DFT results

monolayer WSe2 capped with amorphous Al2O3, mean line of the regular W atoms inside the monolayer WSe2 in a stack / HSE06 ΔSCF on HSE06+D3(BJ) geometries (remark: one small model of the interface) / core-level W 4f7/2 binding energy (from the valence band maximum of monolayer WSe2, calibrated to one measured line) 31.75 eV
gas-phase reaction SbCl3(SMe2) → SbCl3 + Me2S / PBE0-D3(BJ) / Sb-S internuclear distance to the outgoing ligand in the undissociated reactant 3.088 angstrom / total bond order to the leaving ligand (Wiberg-Mayer analysis) 0.20 / inverse compliance constant of the breaking bond 21 N/m / QTAIM charge of the leaving ligand in the reactant 0.09 e / electronic dissociation energy to unrelaxed fragments 55 kJ/mol